Computed values

| Crystal | Space group | System | Theory | Maximum site-projected spin moment [μ_B] | expt. |
|---|---|---|---|---|---|
| cubic KMnF₃ | - | biaxial ε_∥ = -2%, (001) plane | BLYP | 4.436 | unstrained KMnF3 (perovskite, Pm-3m): ordered moment 5 μB (for Mn) |
| TiBrCl | P4/nmm | - | LDA+U | 1.667 | - |
| NaSrCrO3 | Cmce | - | PBE+U | 2.820 | - |
| Sr₂FeP₃ | P2₁/c | - | PBE | 1.750 | - |
| VRuSi | Ima2 | - | PBE | 1.060 | - |
| PbMnTe₂ | C2/m | with the lattice vectors of CaMnTe₂ | PBE | 4.154 | - |
| MgNiTi₂O₆ | R3 | biaxial ε_∥ = +1%, (0001) plane | PBEsol+U | 1.745 | - |
| BaEuAl8 | Cmmm | - | PBE | 6.556 | - |
| La₂CoMnO₆ | Fm3̄m | - | HSE06 | 3.020 | - |
| RbCoSn₃O₈ | Cm | - | r²SCAN | 0.000 | - |
| KLaCrO₄ | Cmmm | Amm2 ordered phase, 67% dissimilar pairs | HSEsol | 2.723 | - |
| Tl2Mn3O7 | P-1 | - | PBE+U | 3.190 | - |